DFT results

[GGA-PBEsol] In3P2As [I4/mmm], (100) surface, 5.9 Å film: work function φ = 4.7 eV
[DFT-LDA] PbSb₂Te₄ [R-3m, rhombohedral], isolated sheet, 1-layer-thick film (remark: doubtful: it includes the strain energy of another functional's geometry): formation energy from the elements = -0.1 eV per atom
[GGA-PBEsol] AgCu2Sn, (100) film, about 9 Å thick (on the ordered crystal's own axes), with In for the outermost Sn: average DOS within approximately ±0.2 eV of the Fermi level = 0.395 states/eV per atom
[DFT-LDA] HfSi, (100) film, about 14 Å thick: work function φ = 3.1 eV
[GGA-PBEsol] RuIrNiCu [Pmm2], (110) surface, 8.7 Å film: work function φ = 5.2 eV
[PBE+D3(BJ)] Hf₂Zr₂SnS₁₀ [P-3m1, trigonal], neutral lithium in an interstitial position (Liᵢ), supercell size: 45 atoms: largest displacement magnitude among host-lattice atoms = 0.240 angstrom
[GW (G₀W₀@PBE)] MgZnO₂ [P4/mmm, tetragonal]: calculated Eg = 3.5 eV; vs experimental value: Mg0.5Zn0.5O (alloy): band gap = 4.5 eV (film)
[GGA-PBE] LaSe, (001)-oriented film, ~9 Å thick, outermost La replaced by Mn: average nearest-neighbour interatomic distance = 2.794 angstrom, out-of-plane distance between the outermost atoms = 5.933 angstrom, nearest-neighbor distance between a substituted site and the rest of the film = 2.621 angstrom
[rev-vdW-DF2] GeBiSbTe₄ [R3m, rhombohedral], isolated sheet, 1-layer-thick film (remark: doubtful): ionisation energy = 5.4 eV
[r2SCAN+D3(BJ)] AlInN2 [Cm], P substituting for N (site 3 of 4), 1 in 16 (remark: doubtful: it includes the strain energy of another functional's geometry): ΔE_sub = 2.3 eV
[r²SCAN] (010)-oriented SnSiO₄ surface [Cmmm, orthorhombic], 12.7 Å thick layer: ionisation energy = 7.6 eV
[r²SCAN] IrCoCdSi [P4mm, tetragonal]: average DOS within approximately ±0.2 eV of the Fermi level = 0.299 states/eV per atom, average Fermi velocity = 6.663 10⁵ m/s, spin polarization near the Fermi level = -13.98 %, maximum atom-resolved spin moment = 0.870 μB